Computed values

HSE06 + SOC gives positive charge carriers (holes) in Cd$_5$OS$_4$ (I$\bar{4}$m2) a Seebeck coefficient at 300 K (doping 1e+18 per cm³) of 600 μV/K, a Seebeck coefficient at 300 K (doping 1e+19 per cm³) of 404 μV/K, a Seebeck coefficient at 300 K (doping 1e+20 per cm³) of 219 μV/K and a Seebeck coefficient at 300 K (doping 1e+21 per cm³) of 67 μV/K.

r2SCAN predicts that gold-197 Mössbauer spectra of AuTi$_3$N$_2$ (P6$_3$/mmc) has a quadrupole splitting (Au) of -3.51 mm/s, a field gradient Vzz (Au) of -33.1 ×10²¹ V/m² and a field gradient's asymmetry (Au) of 0.00.

r2SCAN gives Ti$_3$VMn$_2$ (P4/mmm) a resistivity times mean free path along worst axis of 27.8 ×10⁻¹⁶ Ω m² and a spin polarisation of current of -15 %.

r2SCAN gives Y$_3$InAl$_3$ (C2/m) a field gradient's asymmetry (In) of 0.46.